an O vacancy with added S near the interface of Al2O3 on cation-terminated In0.5Ga0.5As(001) (0.1 Å into the In0.5Ga0.5As from interface 1, the upper cation-terminated (001) face of In0.5Ga0.5As against Al2O3) was studied in HISS (remark: one site in one model; shallow levels aren't counted; includes a wider rearrangement of the stack), where its thermodynamically stable charge state for all Fermi levels in the In0.5Ga0.5As gap equals 0.00 e.